DFT results

15R-silicon carbide, +0.8% uniaxial strain along [11-20] by SevenNet-l3i5 (machine-learned potential) => energy relative to the unstrained cell 0.679 meV/atom, uniaxial stress, positive in tension 2.602 GPa